Calculated properties

Calculations on the second intermediate (Int2) for H2PO4⁻ attack on Si(OSiH3)(OH)2-OH (a cluster representing SiO2) leading to Si–O bond rupture in water (3 further explicit waters, etchant at 1 mol/L, associative path; at this point: adduct) with B3LYP-D4/C-PCM yield a d(Si–O) for the bond to the leaving group of 2.010 angstrom.
Calculations on a substitutional bismuth impurity at the silicon site (Bi_Si) in sinoite (Si2N2O) (M_tot = 0 μ_B at q = -1, M_tot = 1 μ_B at q = -2) with HISS (remark: it has rearranged away from the named sites; one charge is never the lowest (negative U); such values missed their lab check) yield a luminescence band width at 0 K for capture of a hole by the defect with charge -2 of 0.50 eV.
With r2SCAN, we obtain for an O atom (of a hydroxyl; neighbours Ga at 2.02 Å (which has 5 O), In at 2.16 Å (5 O), In at 2.27 Å (6 O); H at 0.996 Å; 1.0 Å from the defect) at an O vacancy holding two H (charge +2; as one H on metal and a hydroxyl; the missing O was bonded to 2 In, 1 Ga and 1 Zn; nearest metals Zn at 1.8 Å, Ga at 1.9 Å, In at 2.8 Å, In at 2.8 Å and In at 3.2 Å) in amorphous indium gallium zinc oxide with an atomic ratio of In:Ga:Zn = 3:2:1 (remark: such values missed their lab check; a learned potential made the glass) a nuclear quadrupole coupling constant C_Q of ¹⁷O of -4.54 MHz and a quadrupolar asymmetry of 0.62.
With HSE06 ΔSCF on r2SCAN+rVV10 geometries, we obtain for an N atom (bonded to 2 C and Si, and to Cu of the surface) of intact adsorbed SiMe2(NMe2)2 on bare Cu2O(111) (coverage 0.81 per nm²) (remark: not checked against measurements; another termination may be more stable; the surface is metastable, as it has a lower form) a ΔEb(N 1s) vs. N bound to 2 C and one Si in gaseous (CH3)2Si[N(CH3)2]2 of 1.30 eV.
Calculations on the nitrogen-nitrogen pair (N_C–N_i) in 4H-SiC (k-type C site, M = 1 μB (q = +1), M = 0 μB (q = 0), metastable structure at q = 0) with DD-r2SCAN (remark: it has rearranged away from the named sites; the carrier changes its orbital on the way; such barriers missed their lab check, and real ones can be far lower) yield a Marcus-theory energy barrier to hole capture, initial charge 0 of 0.08 eV.
Calculations on the mean spectrum of 8 random O atoms in amorphous InGaZnO4 (cooled at 3 K/ps) (defect-free, quenched sample 8, 1 eV broadening, energy scale calibrated to ZnO's measured peak) with r2SCAN with half a core hole (remark: such values missed their lab check; a learned potential made the glass) yield an O K-edge XANES onset energy at σ = 0.25 Mb of 531.96 eV, a center of mass of the O K-edge XAS spectrum between 528 and 548 eV of 538.83 eV, an E_peak (O K-edge XAS, peak 1 of 2) of 535.0 eV and an O K-edge absorption peak energy (2nd of 2 peaks) of 538.1 eV.
With r2SCAN-D4//ωB97X-D3(BJ), we obtain for the gas-phase dissociative electron attachment e⁻ + As(OH)(OiPr)2 → As(OiPr)2⁻ + OH (remark: not checked against measurements) a thermodynamic threshold (T = 0 K) of 2.84 eV.
With r2SCAN+rVV10, we obtain for a gain peak (mostly the O-H stretch of OH bonded to Mg and Si) in the infrared difference spectrum (after less before, reacting groups only, field normal to the surface, 20 cm-1 line width) of the step Mg-O-H* + HfCl4 → Mg-O-HfCl3* + HCl (earlier: MgCp2 binds at O-H and loses Cp as CpH, then H2O replaces the grafted group's Cp with OH, releasing CpH) on α-cristobalite SiO2(101) with 4.9 single silanols per nm² (1.6 nm² cell) (remark: not checked against measurements; other bonds also changed, which the equation doesn't show; the product may have lower forms) a per-cell gain in infrared absorption intensity, given as that of one equally tall line of 3.0 km/mol.
With r2SCAN+rVV10, we obtain for a surface Rh atom (bonded to 9 Rh, and to Cl and W of the adsorbate; 0.2 Å above the adsorbate-free surface's top heavy atom) beside intact adsorbed WOCl4 on pristine Rh(111) (adsorbed at a surface density of 1.01 × 10¹⁴ per cm²) (remark: partly dissociated, with a bond stretched by over 18%; at best metastable, as a reacted form is lower) a minimum Rh–Rh bond length of 2.68 angstrom, a longest Rh–Rh bond of 2.81 angstrom, a distance from surface Rh to the bonded Cl atom of the adsorbate of 2.39 angstrom and a distance from surface Rh to the bonded W atom of the adsorbate of 2.75 angstrom.
Calculations on solid Zr2(C8H20N2Si)4 (C8H20N2Si has SMILES CC(C)[N-][Si](C)(C)[N-]C(C)C) (P21/c molecular crystal with 4 formula units in the primitive unit cell) with rev-vdW-DF2 yield a D_calc of 1.321 g/cm^3 and a unique-axis cell parameter of 46.560 angstrom.
Calculations on the aqueous complexation of [V(H2O)6]³⁺ with the dianion C2O4²⁻ yielding [V(C2O4)(H2O)4]⁺ plus 2 H2O (ligand, in any protonation state: oxalate) with PBE0-D3(BJ)/SMD//B3LYP-D4 with no outer waters (remark: the same calculation in ωB97M-V/SMD missed its lab check; the method's mean absolute error on like measurements is 10.0 log units) yield a log10 of the association constant at 25 °C of 25.3.
With r2SCAN+rVV10, we obtain for the reaction Si-C + HBr → Si-Br + H-C of one molecule with one Si-C bond in organosilicate glass (SiCOH) with 25% of the bridging O atoms replaced by CH2 (Si32C16O48H32 supercell) (for one 1.87 Å Si–C bond selected for low product energy, attacked Si coordinated by 2 O and 2 C, leaving C by 2 H and 2 Si, at 103°, 114° and 116° to the breaking bond) (remark: this method missed its lab check on reaction energies; the glass is a bond-switching model) a reaction energy relative to the gas-phase molecule and the pristine glass (negative = exothermic) of -1.13 eV.